ωB97M-V//ωB97X-D3(BJ) gives the gas-phase dissociation SiMe3(acac)⁺ (in loosely held pieces) → SiMe2(acac)⁺ + CH3 (acac: acetylacetonato) (remark: not checked against measurements) a dissociation energy at 0 K of 0.07 eV.
ωB97M-V//ωB97X-D3(BJ) gives the reaction CHFCl⁺(g) → CHCl(g) + F⁺(g) (remark: not checked against measurements; a ground state's spin is unsure) a dissociation energy at 0 K of 13.90 eV.